Computed values

dissociative ionization of gaseous MoBr₂(CO)₄ by electron impact to give MoBr₂(CO)₃ + CO⁺ + 2 e⁻ by ωB97M-V//ωB97X-D3(BJ) (remark: not checked against measurements; a ground state's spin is unsure) => thermodynamic threshold (T = 0 K) 15.38 eV
gas-phase H₂S fragmenting into SH and atomic hydrogen by CCSD(T)//ωB97X-D3(BJ) (remark: not checked against measurements) => BDE(0 K) 3.84 eV
MoOCl₄/RuO₂(110) adsorption system with a bare substrate, coverage 0.85 per nm², reacted: split into MoOCl3 (on O and Ru) and Cl (on Ru), 1 Mo-Cl bond opened by vdW-DF2 (remark: the same calculation in r2SCAN+rVV10 missed its lab check; other products may be lower) => energy of reactive adsorption from the gas phase, negative for exothermic adsorption -2.95 eV
wurtzite Al0.67Sc0.33N with Y on 16.7% of the cation sites, (0001) film at +1% biaxial strain, one quasi-random Al24Sc16Y8N48 cell by LDA (remark: not checked against measurements) => a lattice parameter 3.426 angstrom, unit-cell dimension along the c axis 4.794 angstrom
Ge(100)-(2×1), with one H on each dimer atom, band of the antisymmetric deformation of CH3 bonded to C (mixed with the scissor of CH2 bonded to C and N; 5 modes per cell) at the reacting site after the step Ge-H* + Hf(NEtMe)4 → Ge-Hf(NEtMe)3* + HNEtMe, 1.3 nm² cell by PBEsol (remark: the product may have lower forms) => ω_harm (intensity-weighted mean) 1409 cm⁻¹
reaction Ru(dmpd)2* + O* → Ru(CH3C(CH2)CHC(CH2)CH2)(dmpd)* + OH* on Ru(10-15), dmpd: 2,4-dimethylpentadienyl by rev-vdW-DF2 (remark: this method puts whole depositions too far uphill) => reaction energy with each species adsorbed separately -1.11 eV
TiN(111) with a complete O monolayer at the would-be N positions and 1/3 ML of H bound to O, O atom (bonded to 3 Ti of the surface) of reacted OH (split into O (on Ti) and H2O (with OH from the slab, with no bond to the surface)), adsorbed at a surface density of 1.08 × 10¹⁴ per cm² by PBEsol ΔSCF on r2SCAN+rVV10 geometries (remark: not checked against measurements; an idealized termination; other products may be lower) => XPS chemical shift of O 1s vs. O bonded to 2 H in H₂O(g) (adsorbate-free surface work function added) -6.19 eV
gaseous TeF3, name: tellurium trifluoride by PBE0-D3(BJ)//ωB97X-D3(BJ) (remark: this method's mean absolute error is over its lab check's limit) => EA_ad 2.92 eV